Computed values

Y2GeSiO7 (space group Cm) was studied in PBE0, where its calculated largest E_g near the Fermi energy equals 7.046 eV and its calculated ε(lowest unoccupied) − ε(highest occupied) equals 7.046 eV. Cd1 Ni4 O8 Zn1 (space group F4̄3m) was studied in GGA-PBEsol, where its E_form equals -0.94 eV atom⁻¹. Within GGA-PBEsol, V_Li⁰ (site 1 of 2) in dilithium peroxide (space group P6̄2m) (simulation box of 36 atoms) is found to have an avg. 1NN radial relaxation around the defect (+ outward, − inward) of 0.062 angstrom and a maximum host-atom displacement of 0.161 angstrom. the Ge2 Si2 Ti1 V1 (100) surface (space group C2) (t_film = 8.3 Å) was studied in r²SCAN, where its average DOS within approximately ±0.2 eV of the Fermi level equals 0.589 states/eV per atom. the orthorhombic platinum monosilicide (100) surface (t_film = 8.4 Å) was studied in rev-vdW-DF2 (remark: doubtful: it includes the strain energy of another functional's geometry), where its E_surf equals 1.78 J/m^2. Sb_Si (next to 1 Co and 3 Ni) in Co1 Ni3 Si8 (space group Pmmm) (1/16 substitution) was studied in DFT-LDA (remark: doubtful: it includes the strain energy of another functional's geometry), where its energy of substitution equals 2.28 eV. Within r²SCAN+D3(BJ), a 2D sheet of Bi2 Br1 Cl1 O2 (space group Imma) (2 layers thick) is found to have a valence band maximum below the vacuum level of 7.50 eV. A (11-20) film of CsBiF6 (about 8 Å thick, with Cl for the outermost F) was studied in GGA-PBEsol, where its conduction band minimum below the vacuum level equals 5.94 eV.